| compound | space group | method | remark | result |
|---|---|---|---|---|
| berthierite (FeSb2S4) | Pnma | DFT-r2SCAN | - | largest atomic moment 3.37 μB; magnetisation 0.00 T; lead of parallel spins over the best other order -30 meV per magnetic atom |
| tetragonal Na5CoO2Se | P4/mmm | r2SCAN+rVV10 | - | largest atomic moment 1.69 μB; magnetisation 0.00 T; lead of parallel spins over the best other order -9 meV per magnetic atom |
| orthorhombic TlBa2FeO5 | Ima2 | r2SCAN+U | - | largest atomic moment 3.65 μB; magnetisation 0.00 T; lead of parallel spins over the best other order -154 meV per magnetic atom |
| monoclinic MnFeB | C2/m | DFT-r2SCAN | - | largest atomic moment 2.55 μB; magnetisation 0.00 T; size of the spin polarisation at Fermi level 0.00 %; lead of parallel spins over the best other order -5 meV per magnetic atom |
| Bi3Cu2Sb3O14 | R-3m | DFT-r2SCAN | the magnetic order is undecided | largest atomic moment 0.77 μB; magnetisation 0.08 T; size of the spin polarisation at Fermi level 100 %; lead of parallel spins over the best other order 1 meV per magnetic atom |
| rhombohedral Ce6PaO12 | R-3 | DFT-r2SCAN | the magnetic order is undecided | largest atomic moment 0.77 μB; magnetisation 0.19 T; size of the spin polarisation at Fermi level 100 %; lead of parallel spins over the best other order 2 meV per magnetic atom |
| Sr2NbO4 | I4/mmm | DFT-r2SCAN | - | largest atomic moment 0.29 μB; magnetisation 0.00 T; size of the spin polarisation at Fermi level 0.00 %; lead of parallel spins over the best other order -6 meV per magnetic atom |
| cubic MnFeCo2 | Fm-3m | DFT-r2SCAN | - | largest atomic moment 3.14 μB; magnetisation 2.31 T; size of the spin polarisation at Fermi level 28 %; lead of parallel spins over the best other order 258 meV per magnetic atom |